First-principles data

Task: estimate the DFT (r2SCAN) result for a (001)-oriented tetragonal Y4In2O surface [I4/mmm].
Answer: surface energy 0.75 J m-2

Q: What does DFT (r2SCAN) give for a (10-1)-oriented monoclinic Ti10O13 surface [C2/m]?
A: The surface energy is 1.23 J m-2.

Task: estimate the r2SCAN+rVV10 result for a (0001)-oriented hexagonal Y2O2S surface.
Answer: surface energy 1.23 J m-2

Task: estimate the DFT (r2SCAN) result for a (211)-oriented B2 IrAl surface.
Answer: surface energy 2.34 J m-2

Task: estimate the DFT (r2SCAN) result for a (312)-oriented cubic Nb6AlSn surface [Pm-3].
Answer: surface energy 2.14 J m-2

Task: estimate the DFT (r2SCAN) result for a (131)-oriented orthorhombic Sc2Cu3Al5 surface [Cmc21].
Answer: surface energy 1.66 J m-2

Q: What does DFT (r2SCAN) give for a (114)-oriented orthorhombic Pd2Ge surface [Pnma]?
A: The surface energy is 1.24 J m-2.

Q: What does DFT (r2SCAN) give for a (31-1)-oriented monoclinic SrZn3O4 surface [Cm] (remark: may be polar)?
A: The surface energy is 0.99 J m-2.

Task: estimate the r2SCAN+rVV10 result for a (121)-oriented olivine-type Ca2SiSe4 surface.
Answer: surface energy 0.60 J m-2

Q: What does DFT (r2SCAN) give for a (10-11)-oriented trigonal InAl2F9 surface [P321]?
A: The surface energy is 1.05 J m-2.

Task: estimate the DFT (r2SCAN) result for the (100) surface of Th4CN3 [I4/mmm].
Answer: surface energy 1.08 J m-2

Task: estimate the DFT (r2SCAN) result for the (201) surface of Sc3ZrN4 [Cmmm].
Answer: surface energy 1.44 J m-2